{"compound": "GeAs2Te4", "space_group": "R-3m", "system": "scheme: MBD-FI, parts: layers", "method": "HSE06 without dispersion (on r2SCAN+rVV10's structures)", "exfoliation energy per unit area from dispersion-uncorrected HSE06 [meV/Å²]": -0.2}
{"compound": "MgLa3O", "space_group": "Pm-3m", "system": "(110) facet", "method": "r2SCAN meta-GGA", "E_vac − E_F [eV]": 2.7}
{"compound": "GaRh5Hf2", "space_group": "Pbam", "system": "(041) facet", "method": "r2SCAN meta-GGA", "E_vac − E_F [eV]": 4.6}
{"compound": "AlCu5Pd2", "space_group": "Pbam", "method": "r2SCAN meta-GGA", "bulk modulus B_0 [GPa]": 167}
{"compound": "NbMg2N3", "space_group": "C2/c", "method": "MS2", "density ρ [g/cm3]": 4.92}
{"compound": "inverse spinel SnZn2O4", "space_group": "P4122", "method": "HSEsol", "calculated bandgap energy [eV]": 3.3}
{"compound": "PdNiSi2", "space_group": "P21/m", "system": "Mg in an interstitial position", "method": "r2SCAN meta-GGA", "remark": "with one Si atom pushed out of its site, with the framework broken", "binding energy E_b of one inserted Mg atom [eV]": -1.58}
{"compound": "BaAl2Te2Se2", "space_group": "Cccm", "method": "r2SCAN+rVV10", "E_f [eV per atom]": -1.3}
{"compound": "HfNi4Au", "space_group": "F-43m", "system": "(111) surface, no spin", "method": "DFT (PBEsol)", "surface energy [J m⁻²]": 2.4}
{"compound": "c-Zr3N4", "space_group": "I-43d", "system": "interstitial N", "method": "r2SCAN, against HSE06's band edges", "donor CTL below the CB minimum [eV]": 1.00, "E_A − E_V [eV]": 0.64, "depth of the defect's deepest level from the nearer band edge [eV]": 0.64}
{"compound": "3R-TaS2", "space_group": "R3m", "method": "r2SCAN+rVV10", "remark": "the magnetic order is undecided", "largest atom-resolved magnetic moment [Bohr magnetons]": 0.31, "saturation magnetisation μ_0M_s [T]": 0.14, "abs(P(E_F)) [%]": 55, "min(E_non-FM) − E_FM [meV per magnetic atom]": 0.0}
{"compound": "β-MoB", "space_group": "Cmcm", "system": "(010) facet", "method": "the study of adsorption in HSE06 (starting from r2SCAN's structures)", "E_ads of CO (HSE06) [eV]": -1.68}
{"compound": "Sc8C4N", "space_group": "R-3m", "method": "r2SCAN meta-GGA", "mean atomic volume [Å^3/atom]": 16}
{"compound": "Y2O5C", "space_group": "Cmcm", "system": "(110) facet", "method": "r2SCAN meta-GGA", "surface energy [J m⁻²]": 0.7}
{"compound": "BiVO4", "space_group": "Pbcn", "method": "an optimally tuned hybrid (PBE-based, with a spin-orbit correction)", "excess of the minimum direct energy gap over E_g as predicted by the optimally tuned hybrid [eV]": 0.00}
{"compound": "Li3Cu7P4", "space_group": "C2/m", "method": "r2SCAN meta-GGA", "E_f [eV per atom]": -0.3}
{"compound": "A-site-ordered perovskite V4Pd3CaO12", "method": "r2SCAN meta-GGA", "shear modulus G [GPa]": 104, "elastic modulus (E) [GPa]": 271}
{"compound": "WNb4Si3", "space_group": "I4/mcm", "method": "r2SCAN meta-GGA", "density ρ [g/cm3]": 8.50, "E_compound − E_competing phases [meV atom⁻¹]": -7, "cohesion energy [eV per atom]": 6.60, "DOS at E_F [per eV per atom]": 0.64}
{"compound": "HgAgS", "space_group": "C2/m", "system": "(201) facet", "method": "the study of adsorption in HSE06 (starting from r2SCAN's structures)", "E_ads of CO (HSE06) [eV]": -0.02}
{"compound": "D03 Mg3La", "system": "(110) facet", "method": "r2SCAN+rVV10", "surface energy [J m⁻²]": 1.0}
{"compound": "GaZnAgSe3", "space_group": "Cm", "method": "DD-r2SCANH with spin-orbit coupling", "calculated bandgap energy [eV]": 1.3}
{"compound": "ordered Zr0.25Ti0.75N", "space_group": "Pm-3m", "system": "(100) facet", "method": "BEEF-vdW, on RPBE's structures", "E_ads(O) from BEEF-vdW [eV]": -0.95}
{"compound": "In3Pt2Ba", "space_group": "Cmcm", "method": "r2SCAN meta-GGA", "mean atomic volume [Å^3/atom]": 24}
{"compound": "HgCu2GeSe2S2", "space_group": "C2", "method": "r2SCAN meta-GGA", "shear modulus G [GPa]": 27, "elastic modulus (E) [GPa]": 71}